Crystal	Symmetry	System	Functional	Mean atomic volume [Å³/atom]
monoclinic Ba2SrMg2As4	#12	-	GAM	30
tetragonal Ag2ZnPbS4	#82	(001) biaxial strain, ε = -1.5%	DFT (r2SCAN)	24